## RbMnSe2 in I-4m2
r2SCAN+rVV10 results
wavelength (dip in reflectance): 630 nm
reflectance (dip in reflectance): 5 %